Computed values

ZrTiFeNiSb2 (I212121)
functional: r2SCAN+rVV10
shear modulus: 82 GPa
Young's modulus: 207 GPa

Zr4KO2N3 (No. 166)
functional: r2SCAN
density: 6.14 g/cm³
energy above competing phases: 44 meV/atom
cohesive energy: 6.62 eV/atom
states at Fermi level: 0.24 per eV per atom